{"compound": "CsRbTeF6", "space_group": "P3", "system": "neutral F vacancy (4-fold site), 27-atom cell", "method": "DFT-HSE06", "average outward displacement of the defect's nearest neighbors [Å]": 0.244, "greatest distance moved by any host atom [Å]": 1.030}